## Au3BiGa2 [No. 59]
r²SCAN results
absolute value of the nuclear quadrupole coupling constant of bismuth: 288 MHz
highest nuclear quadrupole resonance frequency of bismuth: 47.8 MHz

## NiAs-type BiNi
r²SCAN results
absolute value of the nuclear quadrupole coupling constant of bismuth: 161 MHz
highest nuclear quadrupole resonance frequency of bismuth: 26.8 MHz

## Ag5Ga2Zn [No. 71]
r²SCAN results
absolute value of the nuclear quadrupole coupling constant of gallium: 17.8 MHz
highest nuclear quadrupole resonance frequency of gallium: 8.99 MHz

## Sr2MnTaO6 [P21/c]
r2SCAN+U results
absolute value of the nuclear quadrupole coupling constant of manganese: 28.9 MHz
highest nuclear quadrupole resonance frequency of manganese: 8.64 MHz
main component V_zz of the EFG tensor at Ta: -16.0 ×10²¹ V/m²
η of the EFG at Ta: 0.14
absolute value of the nuclear quadrupole coupling constant of tantalum: 1227 MHz
highest nuclear quadrupole resonance frequency of tantalum: 262 MHz